Calculated properties

Within DFT-r2SCAN, the a-La0.9Ti0.1O0.94N0.4–4H-SiC interface (remark: a learned potential made the glass) is found to have a ρ (insulator) of 5.750 g/cm³ and an optical permittivity of the dielectric of 4.949.
Within DFT-r2SCAN, the a-Ga0.8Sr0.2O1.4–4H-SiC interface (remark: a learned potential made the glass) is found to have a ρ (insulator) of 4.686 g/cm³ and an optical permittivity of the dielectric of 3.175.